DFT results

K2PdSe10 (Pbam) / vdW-DF3-opt2 / volume 28.3 Å³ per atom
ZnSe, r2SCAN-optimized structure / QSGW with the vertex / calculated Eg^dir 3.00 eV; vs observed: band gap = 2.82 eV (zincblende, 0 K)